## Sc<sub>2</sub>CoIr in P4/mmm
r²SCAN results
rigidity modulus: 75.2 GPa
E-modulus: 191 GPa
Poisson's coefficient ν: 0.27
ρ: 8.77 g cm⁻³
bulk modulus B: 140 GPa
universal anisotropy: 0.02

## Mn<sub>5</sub>CrO<sub>8</sub> in C2/m
r²SCAN+U results
rigidity modulus: 52.8 GPa
E-modulus: 143 GPa
Poisson's coefficient ν: 0.35
ρ: 4.85 g cm⁻³
bulk modulus B: 160 GPa
universal anisotropy: 0.96

## NiPd in Pmma
r²SCAN results
magnetization M: 0.59 μB per atom

## Ni2ZrTe3 in P21/m
r²SCAN+rVV10 results
d ln μ/d ln V of the magnetic moment μ: 4.46
bulk modulus B: 28.2 GPa

## CsLi<sub>2</sub>PuBr<sub>6</sub> in R3
r²SCAN+rVV10 results
magnetization: 0.19 T

## TlWAsO6 in Ima2
r²SCAN shifted to the HSE06 gap results
real part of the refractive index for E ∥ a at 589 nm: 2.25
index of refraction for b-polarized light (589 nm): 2.28
n (E ∥ c, λ = 589 nm): 2.23

## ScZr<sub>2</sub>As<sub>2</sub> in P4/mbm
r²SCAN results
g(E<sub>F</sub>): 0.42 per eV per atom

## Rb<sub>3</sub>Sc<sub>2</sub>Cl<sub>9</sub> in R-3c
r²SCAN+rVV10 results
band gap pressure coefficient: -52.1 meV/GPa
calculated band gap volume deformation potential: 1.04 eV
calculated volume deformation potential of the minimum direct band gap: 1.04 eV
bulk modulus B: 20.0 GPa

## Ba<sub>2</sub>SiSe<sub>2</sub>S<sub>2</sub> in P2<sub>1</sub>/m
r²SCAN+rVV10 results
average Ba Bader charge: 1.50 e
average Si Bader charge: 2.48 e
average Se Bader charge: -1.32 e
average S Bader charge: -1.42 e

## MnInTaO<sub>6</sub> in P4<sub>2</sub>nm
r²SCAN+U results
magnitude of e²qQ/h at the In site: 99.2 MHz
highest NQR transition frequency for In: 16.5 MHz
electric field gradient V<sub>zz</sub> at Ta: 8.44 ×10²¹ V/m²
η of the EFG at Ta: 0.60
magnitude of e²qQ/h at the Ta site: 647 MHz
highest NQR transition frequency for Ta: 134 MHz

## K<sub>3</sub>LiHf<sub>2</sub>S<sub>6</sub> in C2/m
r²SCAN results
calculated E<sub>g</sub>^dir (with SOC): 2.67 eV

## AgZn<sub>2</sub>GaSe<sub>4</sub> in I-42m
r²SCAN+SOC results
valence-band spin-orbit splitting Δ<sub>SO</sub>: 0.26 eV
VB spin splitting: 5 meV
spin-splitting coefficient α<sub>VB</sub>: 0.20 eV Å
conduction-electron spin splitting: 0.00 meV

## WRh<sub>2</sub>Ir in Amm2
r²SCAN results
distance between the nearest rhodium and iridium atoms: 2.69 Å
Rh–Rh nearest-neighbor distance: 2.69 Å
distance between the nearest tungsten and rhodium atoms: 2.69 Å

## Co<sub>2</sub>CrO<sub>5</sub> in C2/c
r²SCAN+U results
band gap pressure coefficient: -1.3 meV/GPa
calculated band gap volume deformation potential: 0.28 eV
calculated volume deformation potential of the minimum direct band gap: 0.28 eV
d ln μ/d ln V of the magnetic moment μ: 3.20
bulk modulus B: 211 GPa

## Sr3IrCu in Pmmn
r²SCAN results
average imaginary part of the interband relative permittivity (800–2500 nm): 24

## RaPtPoO<sub>6</sub> in P312
r²SCAN results
basal-plane hole effective mass: 2.8 m0
m<sub>h</sub>* (∥ c): 4.4 m0